formula; symmetry; case; functional; result; experiment
Be2SiO4; R-3; -; DFT-HSE06; E_f -2.9 eV/atom; formation enthalpy = -2149.3 kJ/mol (298.15 K)
nickel iron oxide (Ni2Fe2O5); #12; -; r²SCAN+U; "maximum local magnetic moment 3.92 μB; μ_0M 0.00 T; energy advantage of parallel spin alignment over the best alternative arrangement -164 meV per magnetic atom"; -
Zr2O3Te; #129; -; r²SCAN+rVV10; E_f -3.1 eV/atom; -
niobium hydride (Nb4H7); #215; -; DFT-r2SCAN; "modulus of rigidity (G) 71 GPa; E 190 GPa"; -
intermetallic LaIn2; #191; -; DFT-r2SCAN; bulk modulus B 56 GPa; -
nickel oxide (Ni2O3); #148; transition: Curie; PBE force theorem; θ_CW (magnetic force theorem) -240 K; -
Li2CdSiS4; #82; -; a learned potential, harmonic, on a structure that the potential relaxed and DFT didn't; "lowest zone-center optical phonon frequency (MLIP, imaginary shown as negative) 91 1/cm; ML-potential frequency of the top Gamma-point phonon excluding the LO shift 524 1/cm; lowest phonon frequency at cell-doubling wavevectors from a machine-learning potential (negative if imaginary) 53 1/cm; most negative phonon frequency (MLIP, 0 if no imaginary modes) 0 1/cm; upper limit of the phonon spectrum predicted by an ML potential 569 1/cm; average phonon frequency from a machine-learning interatomic potential 275 1/cm"; -
MgCu2-type SrAl2; -; -; DFT-r2SCAN; "modulus of rigidity (G) 41 GPa; E 96 GPa"; -
scandium chromium hafnium oxide (ScCrHfO5); #9; -; DFT-PBE; magnetic moment per atom 0.0 μB/atom; -
silver indium aluminum selenide (Ag2InAlSe4); #17; -; DFT-HSE06; calculated band gap 1.6 eV; -
BaSnCl6; P63/m; -; DFT-HSE06; calculated band gap 4.0 eV; -
intermetallic Zr2Co3Bi2; #115; -; DFT-r2SCAN; "maximum local magnetic moment 1.56 μB; μ_0M 0.27 T; Fermi-level spin polarization magnitude 57 %; energy advantage of parallel spin alignment over the best alternative arrangement 22 meV per magnetic atom"; -
Tl2BI6; #121; -; DFT-HSE06; calculated smallest valence-to-conduction band separation at the same k-point 2.28 eV; -
potassium nickel phosphide (KNi2P2); #139; compare: structure; DFT-PBEsol; "volume V from the PBE functional revised for solids (PBEsol) 17.86 Å^3/atom; PBEsol formation enthalpy ΔH_f at 0 K -0.522 eV/atom"; -
Bi4O5Se; #2; -; r²SCAN+rVV10; E_f -1.2 eV/atom; -
rubidium calcium arsenide (RbCaAs); #62; -; r²SCAN+rVV10; "density 3.53 g/cc; energy relative to competing phases 32 meV/atom; E_coh per atom 3.05 eV/atom"; -